{"compound": "CrCp2 adsorbed on α-cristobalite SiO2(101) with 4.9 single silanols per nm²", "system": "coverage 0.61 × 10¹⁴ cm⁻², molecular state", "method": "r²SCAN+rVV10", "net charge of the adsorbed species by Bader partitioning [e]": 0.06, "vacuum energy level shift on adsorption [eV]": -0.37, "absolute value of the Hirshfeld magnetic moment on the adsorbate [μ_B]": 1.97}
{"compound": "reaction ZrHF₃⁺(g) → ZrF₃(g) + H⁺(g)", "method": "ωB97M-V//ωB97X-D3(BJ)", "remark": "not checked against measurements", "ΔE_diss(0 K) [eV]": 5.81}
{"compound": "amorphous 1:1:4 indium-gallium-zinc oxide", "system": "O atom (bonded to 1 In and 2 Zn; 3.31 Å from the defect) at interstitial H (charge -1; as a hydroxyl; nearest metals Ga at 2.5 Å, Zn at 2.7 Å, In at 2.8 Å, Ga at 3.4 Å and Zn at 3.6 Å)", "method": "r²SCAN", "remark": "such values missed their lab check; a learned potential made the glass; metals trap two of the electrons, and in HSE06 such forms are almost never as stable as charge +1; includes a lasting rearrangement of the glass", "¹⁷O quadrupole coupling constant (C_Q) [MHz]": 4.08, "EFG tensor asymmetry": 0.31}
{"compound": "the reaction C2H2* → 2 CH* on Al/Ir-terminated IrAl(110)", "method": "r²SCAN+rVV10//rev-vdW-DF2", "remark": "not checked against measurements", "reaction energy with each species adsorbed separately [eV]": 1.20}
{"compound": "Co1 Si2", "space_group": "Fm3̄m", "system": "cubic fluorite phase, [110] tensile loading, zero lateral and shear stresses", "method": "r²SCAN", "lateral strain ε_lat parallel to [001] at 1% axial extension [%]": -0.6, "lateral strain ε_lat parallel to [001] at 2.5% axial extension [%]": -1.3, "lateral strain ε_lat parallel to [001] at 5% axial extension [%]": -2.4, "lateral strain ε_lat parallel to [001] at 7.5% axial extension [%]": -3.2, "lateral strain ε_lat parallel to [001] at 10% axial extension [%]": -3.9, "lateral strain ε_lat parallel to [001] at 12.5% axial extension [%]": -4.5}
{"compound": "Ru(0001) with one top-layer Ru atom replaced by N", "system": "N displaced from the lattice site after relaxation", "method": "RPBE on rescaled rev-vdW-DF2 geometries", "remark": "the same calculation in rev-vdW-DF2 missed its lab check on pure metals; metastable, as the impurity lies lower away from the site", "E_subst for N replacing Ru, with μ(N) = E(NH₃, gas) − (3/2)E(H₂, gas) and μ(Ru) = E(solid Ru) per atom [eV]": 1.87, "E_seg (vs. equivalent site 4.2 Å deep, negative when this site is preferred) [eV]": -2.46}
{"compound": "amorphous 1:1:2 indium-gallium-zinc oxide", "system": "In atom (bonded to 5 O; 3.90 Å from the defect) at an O vacancy (charge +2; the missing O was bonded to 2 In and 2 Zn; nearest metals In at 2.0 Å, Zn at 2.4 Å, In at 2.5 Å, Zn at 3.2 Å and Zn at 3.3 Å)", "method": "HSE06 on r²SCAN geometries", "remark": "such values missed their lab check, which had only other elements; a learned potential made the glass; includes a lasting rearrangement of the glass", "indium-115 quadrupolar coupling C_Q [MHz]": -356}
{"compound": "N₂* on Rh(111)", "method": "r²SCAN+rVV10//rev-vdW-DF2", "remark": "the same calculation in rev-vdW-DF2 missed its lab check; the slab's lower magnetic state isn't used", "surface binding energy of the adsorbate, Eb (negative if bound) [eV]": -0.76, "formation energy w.r.t. NH₃(g) + H₂(g) [eV]": 1.23}
{"compound": "β-Si₃N₄(0001) with surface group densities of 6.0 nm⁻² (OH) and 6.0 nm⁻² (NH)", "system": "reaction O-H* + Hf(MeCp)2Me(OMe) → O-Hf(MeCp)2(OMe)* + CH4 (Hf(MeCp)2Me(OMe) = methoxo(methyl)bis(methylcyclopentadienyl)hafnium), A = 1.50 nm², P = 10 Pa", "method": "transition-state theory on ωB97M-V//r²SCAN+rVV10", "remark": "not checked against measurements; the slab has a lower form; with estimated vibrations", "Arrhenius activation energy for desorption of the gaseous product at 250 °C [eV]": 0.15, "log10[k_des(product) (s⁻¹)] at 250 °C": 11.1}
{"compound": "initially bare α-Al2O3(0001), after adsorbing 15.3 HF per nm²", "system": "1.37 nm² cell", "method": "r²SCAN+rVV10", "remark": "a rebuilt layer, which a real surface needn't reach; from a provisional projection", "average O-Al back-bond ICOHP before surface modification (bonds that stay intact, surface O that receives 1 added H) [eV]": -5.35, "post-modification mean ICOHP of surviving back bonds to Al at surface O bonded to 1 added H [eV]": -4.58}
{"compound": "gaseous BH2(OtBu)", "method": "PBE0-D3(BJ)", "permanent electric dipole moment [D]": 1.93, "highest occupied molecular orbital eigenvalue, ε_HOMO [eV]": -8.14, "computed HOMO-LUMO separation [eV]": 7.78, "E_ZPE [kJ/mol]": 388.1, "absolute entropy at 298 K (standard state) [J/(mol K)]": 347, "strongest IR band position (harmonic) [cm^-1]": 1408}
{"compound": "amorphous 1:3:2 indium-gallium-zinc oxide", "system": "O atom (bonded to 2 Ga and 2 Zn at 1.89 to 2.04 Å), undefected host, quenched structure no. 7", "method": "r²SCAN with semicore states", "remark": "such values missed their lab check; a learned potential made the glass", "¹⁷O quadrupole coupling constant (C_Q) [MHz]": 2.44}
{"compound": "Ge–O bond-breaking reaction GeF₃-OSiH₃ + F⁻ in water (SiGe oxide cluster model)", "system": "explicit solvation by 3 further H2O, 1 mol dm⁻³ etchant, by an associative mechanism", "method": "ωB97M-V/SMD//B3LYP-D4", "remark": "this method missed its lab check", "ΔG of the reactant complex vs. separated reactants (25 °C) [kJ/mol]": 40.3, "relative free energy ΔG of the adduct IM1 at 25 °C (separated reactants taken as zero) [kJ/mol]": -52.7, "relative Gibbs energy of TS2 at 25 °C (forming Ge–F bond, 3 H transfers, separated reactants = 0) [kJ/mol]": -36.7, "Gibbs free energy of the second intermediate (adduct) relative to the separated reactants at 25 °C [kJ/mol]": -85.4, "free energy of the third transition state (2 hydrogen transfers) relative to the isolated reactants at 25 °C [kJ/mol]": -58.3, "G_rel of the 3rd intermediate (adduct, T = 25 °C, zero at isolated reactants) [kJ/mol]": -68.1}
{"compound": "gas-phase reaction Y(iPr)Cl2 → YCl2 + iPr", "method": "a collision-limit estimate on ωB97M-V//PBE0-D3(BJ)", "remark": "not checked against measurements", "maximum possible log10 k∞ at 200 °C, k∞ in s⁻¹": -9.3, "maximum possible log10 k∞ at 300 °C, k∞ in s⁻¹": -4.3, "maximum possible log10 k∞ at 400 °C, k∞ in s⁻¹": -0.8}
{"compound": "monoclinic HfO₂", "system": "nitrogen in an interstitial position, charge +2, C1 symmetry, local vibrational mode: the highest of 2", "method": "r²SCAN", "fraction of the mode's kinetic energy localized on the defect's N atom": 0.63, "squared amplitude of the normalised mass-weighted eigenvector on one O atom at a distance of 1.36 Å from the defect N": 0.23, "squared amplitude of the normalised mass-weighted eigenvector on one O atom at a distance of 1.38 Å from the defect N": 0.14}
{"compound": "ZnTe", "space_group": "F-43m", "system": "slip by 1/2[1-10] on (110)", "method": "HSE06 on r²SCAN geometries", "remark": "not checked against measurements", "unstable stacking fault energy γ_usf with in-plane relaxation also allowed [mJ/m²]": 556}